crystal	space group	method	result
tetragonal Li2YInO4	I-4m2	DFT (r2SCAN)	direction-averaged hole mass mh (harmonic mean) 0.846 m_e
orthorhombic PtCu	Pmmn	RPBE	N(E) within ~0.2 eV of EF 0.768 states/eV per atom; mean Fermi velocity ⟨vF⟩ 3.641 10⁵ m/s